Computed values

Crystal; Case; Functional; Remark; Quadrupole coupling eQVzz/h of ⁶¹Ni [MHz]
baddeleyite (zirconium dioxide); nickel substitutional on zirconium, charge -2, spin 1, about C1 symmetry, nucleus: Ni with 5 O at 1.98 to 2.27 Å, part of the defect and with the most spin; PBEsol on HSE06 geometries; "not checked against measurements; the sign means little, as η is near 1"; 9.82
cubic boron nitride; nickel substitutional on boron, charge 0, spin 3/2, about Td symmetry, nucleus: Ni with 4 N at 1.79 Å, part of the defect and with the most spin; HSE; not checked against measurements; 0.00